First-principles data

- HfO2/SiO2/Si0.75Ge0.25(001) (channel strained to Si), interstitial H (charge 0; spin moment 1 μB; 1.4 Å into the amorphous SiO2 from the Si0.75Ge0.25/SiO2 interface at the channel's upper face; nearest its centre are H at 0.0 Å, Si at 1.5 Å and O at 2.5 Å) in a stack: PBEsol on HSE06 geometries (remark: atoms' shifts narrowly missed their lab check; one small model of the interface; the alloy is an ordered stand-in) defect-induced Hf 4f BE shift in the initial-state approximation (one atom, 4.2 Å from the defect center) 0.00 eV
- amorphous HfO2 film on amorphous InGaZnO4, O vacancy with added 2 H (charge +4; 5.3 Å into the amorphous HfO2 from the interface; nearest its centre are O at 2.0 Å, Hf at 2.2 Å and H at 2.3 Å) in a stack: PBEsol on HSE06 geometries (remark: atoms' shifts narrowly missed their lab check; one small model of the interface; includes a wider rearrangement of the stack; the passivant doesn't stay bonded at the defect) defect-induced Hf 4f BE shift in the initial-state approximation (one atom, 5.6 Å from the defect center) 0.31 eV